amorphous 1:1:4 indium-gallium-zinc oxide, O atom (of a hydroxyl; neighbours Zn at 2.01 Å (which has 4 O), Zn at 2.02 Å (4 O), Zn at 2.17 Å (4 O); H at 0.974 Å; 0.97 Å from the defect) at an O vacancy holding two H (charge +2; as one H on metal and a hydroxyl; the missing O was bonded to 1 Ga and 2 Zn; nearest metals Ga at 1.8 Å, Zn at 1.9 Å, Zn at 2.9 Å, Ga at 3.3 Å and Zn at 3.4 Å)
functional: LAK on r2SCAN geometries
remark: such values missed their lab check; a learned potential made the glass
¹⁷O C_Q: -5.83 MHz
quadrupole asymmetry parameter η: 0.22

sinoite (Si$_{2}$N$_{2}$O), H$_{i}$-B$_{Si}$ associate, charge -1, spin 1/2, about C1 symmetry, nucleus: N with 3 Si at 1.71 to 1.74 Å, 2.59 Å from the atom with the most spin
functional: HSE
remark: this charge is never the stable one
smallest-magnitude principal value of the ¹⁴N hyperfine tensor: 3.27 MHz
nitrogen-14 hyperfine interaction tensor eigenvalue with the middle absolute value: 3.29 MHz
¹⁴N HFC tensor principal value of greatest magnitude: 8.30 MHz
core-polarization correction to the ¹⁴N Fermi-contact hyperfine coupling: -1.41 MHz

a 5-atom Sb cluster on Mo(110), unreacted with the surface
functional: RPBE
remark: the same calculation in r2SCAN+rVV10 missed its lab check; a much lower form may have been missed; a larger cell may hold a lower, longer shape
energy of the heaped or upright form less the flat-lying form: 4.67 eV

addition reaction MoO$_{2}$Br$_{2}$ + SiH$_{4}$ → MoH(O)(SiH$_{3}$O)Br$_{2}$ in the gas phase
functional: transition-state theory with Eckart tunneling on CCSD(T)//ωB97X-D3(BJ)
remark: not checked against measurements; may be far slower at low pressure; its basis overbinds saddles with such heavy atoms, so the barrier is probably too low
log10 of the high-pressure-limit rate constant (cm³ molecule⁻¹ s⁻¹) at 100 °C: -26.5
log10 of the high-pressure-limit rate constant (cm³ molecule⁻¹ s⁻¹) at 200 °C: -23.7
log10 of the high-pressure-limit rate constant (cm³ molecule⁻¹ s⁻¹) at 300 °C: -21.8
log10 of the high-pressure-limit rate constant (cm³ molecule⁻¹ s⁻¹) at 400 °C: -20.5

non-polar orthorhombic (Pbcn) HfO2 with Si on 6.25% of the cation sites, clamped to the polar phase's (001) plane at +3% biaxial strain, in its own lowest orientation, one quasi-random Hf30Si2O64 cell
functional: r2SCAN+rVV10
effective coordination of Si atoms: 5.4
mean bond length around Si: 1.786 Å
effective coordination of Hf atoms: 5.9
mean bond length around Hf: 2.092 Å
effective coordination of O atoms: 2.8
mean bond length around O: 2.057 Å

4H-SiC (P63mc), W on Si's site, 4H polytype, charge +1, spin 1/2, on the quasi-cubic site of Si, about Cs symmetry, nucleus: W with 4 C at 1.98 to 2.01 Å, part of the defect and with the most spin
functional: HSE
remark: transition-metal guests' couplings missed their lab check; much of the isotropic part may be the PAW potential's error; the PAW potential made test molecules' isotropic parts too large; the orbital term is left out, and may be large; the isotropic part lacks core polarization; in a test radical the isotropic part was over 25% off the all-electron value
A$_{iso}$(¹⁸³W): -92.0 MHz

clean W(110), C atom (bonded to 3 C and Ru; one of 2 alike) of intact adsorbed tricarbonyl(2,3-dimethylbutadiene)ruthenium, θ = 0.88 nm⁻²
functional: RPBE ΔSCF on r2SCAN+rVV10 geometries
remark: not checked against measurements; at best metastable, as a reacted form is lower; a charge-transfer final state, so the main line may lie higher
core-level C 1s binding-energy shift (relative to C bonded to 3 C and Ru in gaseous Ru(dmbd)(CO)3, after adding the adsorbate-free surface's work function): -1.25 eV

surface reaction CH$_{3}$NC(CH$_{2}$)O(ads) + O(ads) → CH$_{3}$NC(CH)O(ads) + OH(ads) on Ru(10$\bar{1}$1)
functional: harmonic transition-state theory on r2SCAN+rVV10//rev-vdW-DF2
remark: the same calculation in rev-vdW-DF2 missed its lab check on barriers
200 °C forward rate constant per site at unit coverages, log10(k/s⁻¹): -1.3
300 °C forward rate constant per site at unit coverages, log10(k/s⁻¹): 1.2
400 °C forward rate constant per site at unit coverages, log10(k/s⁻¹): 3.1
log10 of the site-normalized backward rate constant in s⁻¹ at unit coverages, 300 °C: 4.5

freestanding HfO$_{2}$ membrane with (110) faces and 6 cation layers, derived from the tetragonal P42/nmc polymorph, clean surfaces, relaxed under symmetry constraints at biaxial strain ε = +3%, indices of the 3.6 × 3.6 × 5.2 Å bulk cell
functional: one-shot HSE06 on r2SCAN+rVV10 orbitals and geometries
remark: not checked against measurements; keeps its phase only while its symmetry is held; the k-mesh can miss a band edge
average ionization potential of the two surfaces: 7.86 eV
depth of the conduction band minimum below the vacuum level, averaged over both faces: 2.95 eV
calculated VBM–CBM gap (counting any surface states): 4.91 eV

AlH(CH$_{3}$)$_{2}$F* → AlH(CH$_{3}$)$_{2}$* + F* step on the Al-terminated γ-TiAl(110) slab
functional: optB88-vdW//rev-vdW-DF2
remark: the same calculation in rev-vdW-DF2 missed its lab check
forward barrier E$_{a}$,fwd, referenced to the adsorbed reactant: 0.64 eV

interstitially incorporated Cu in amorphous Mo$_{2}$C, initially placed in the largest voids and relaxed, averaged over sites
functional: RPBE on r2SCAN geometries
remark: the same calculation in r2SCAN missed its lab check; a learned potential made the glass; single hops understate the barrier to diffusion
smallest single-jump activation barrier: 1.34 eV
transition-state solution energy for the easiest hop, relative to bulk copper: 2.61 eV

Ru2Al3 (I4/mmm), randomly placed interstitial O atoms, 12.0 per 100 lattice sites, atoms at rest, averaged over directions
functional: r2SCAN + Kubo-Greenwood on PBEsol geometries
remark: not checked against measurements; over 15% unsure, as the sampled cells differ; a cell changed shape, which a film might not allow
ρ$_{0}$: 73.4 μΩ·cm
specific residual resistivity of the defects ρ$_{0}$/c: 6.1 μΩ cm per % of sites

gaseous ZnEt2
functional: PBE0-D3(BJ)
electric dipole moment: 0.19 D
highest occupied molecular orbital eigenvalue, ε$_{HOMO}$: -6.54 eV
calculated energy difference between the LUMO and the HOMO: 6.18 eV
zero-point vibrational energy: 337.9 kJ/mol
absolute entropy at 298 K (standard state): 377 J/(mol K)
strongest infrared absorption peak, harmonic wavenumber: 3025 1/cm

amorphous 5:1:6 indium-gallium-zinc oxide, In atom (neighbours O at 2.06, 2.08, 2.11 and 2.22 Å; H at 2.09 Å; nearest metal Zn at 3.06 Å; 2.09 Å from the defect) at interstitial H (charge 0; as H on metal; nearest metals Zn at 1.8 Å, Zn at 1.8 Å, In at 2.1 Å, Zn at 2.9 Å and In at 3.5 Å)
functional: LAK on r2SCAN geometries
remark: a learned potential made the glass; the structure isn't a minimum in HSE06; the isotropic part lacks core polarization; this form is never the stable one in HSE06
¹¹⁵In isotropic hyperfine coupling constant: -103 MHz
¹¹⁵In hyperfine interaction along the principal axis of weakest coupling: -88.0 MHz
¹¹⁵In hyperfine interaction along the principal axis of second-strongest coupling: -109 MHz
¹¹⁵In hyperfine interaction along the principal axis of strongest coupling: -112 MHz

isolated neutral In–La atom pair, collision: head-on, energy: CM frame, electronic state: lowest found
functional: scalar-relativistic MP2
remark: not checked against measurements
r$_{min}$ at 1 eV: 2.278 Å
r$_{min}$ at 3 eV: 2.126 Å
r$_{min}$ at 10 eV: 1.878 Å
r$_{min}$ at 30 eV: 1.597 Å
r$_{min}$ at 100 eV: 1.268 Å
r$_{min}$ at 300 eV: 0.999 Å

electron-induced heterolytic cleavage SiHClI → SiHI⁺ + Cl⁻ in the gas phase
functional: r2SCAN-D4//ωB97X-D3(BJ)
remark: not checked against measurements
thermochemical threshold E$_{th}$(0 K): 8.59 eV